DFT results

Q: What does CHGNet 0.3.0 (machine-learned potential) give for tetragonal Y2BiO2 in I4/mmm, tetragonal?
A: The average volume per atom is 20.4 Å³/atom.

Q: What does r²SCAN+SOC give for CsAuF6 in R-3m (+1% biaxial strain in the (0001) plane)?
A: The average volume per atom is 18.9 Å³/atom.

Task: estimate the DFT (r2SCAN) result for orthorhombic AuGaTeSe in I2_12_12_1, orthorhombic.
Answer: average volume per atom 27.3 Å³/atom

Q: What does SCAN+rVV10 give for CsBe4As3 in P4/mmm?
A: The average volume per atom is 18.6 Å³/atom.

Q: What does DFT (LDA) give for AlRu in P21/m (on the lattice of AlCu) (remark: doubtful: a control may not isolate what it is meant to, or may not be quite as described)?
A: The density of electronic states g(E) within roughly 0.4 eV on either side of the Fermi level is 0.727 states/eV per atom.

Q: What does revTPSS give for Cu4SSeTe2 in P3m1?
A: The density of electronic states g(E) within roughly 0.2 eV on either side of the Fermi level is 0.728 states/eV per atom.

Q: What does MACE-MPA-0 (machine-learned potential) give for rhombohedral Y2Sc3N5 in R3m, rhombohedral (remark: without LO-TO splitting)?
A: The highest optical phonon frequency at Γ is 602 cm^-1.

Q: What does DFT (LDA) give for monoclinic YSc3O8 in Cm, monoclinic ((010)-plane biaxial strain: +1.6%, cell clamped out of plane)?
A: The theoretical energy band gap is 3.23 eV.